First-principles data

formula, space group, case, theory, result
CdZnO2, Pmn21, "neutral O self-interstitial (O_i), 32-atom supercell", HSE, theoretical widest gap near the Fermi level 1.876 eV; theoretical gap between filled and empty levels 1.876 eV
Mg2SnZn3S3Se3, P31m, "(10-10) facet, 18.1 Å thick", HSE06@PBE, ionization potential 5.20 eV
TaNbC2, P3m1, -, GGA-PBE, lattice constant a 3.108 Å; lattice constant c 5.353 Å
Mo2S2SeTe, P3m1, "neutral S monovacancy (VS) (site 1 of 2), relative to the pure elements, supercell of 24 atoms", rev-vdW-DF2, defect formation energy 3.55 eV